[r²SCAN] rhombohedral Ni6Ca3SiB2 [R-3m]: resistivity–mean free path product along the worst axis = 32.0 ×10⁻¹⁶ Ω m²
[r²SCAN] tetragonal Ga4PtRh5 [P4/mmm]: L* value = 78, CIELAB a* = 0.00, CIELAB yellow-blue coordinate b* = 2, chroma (C*ab) = 2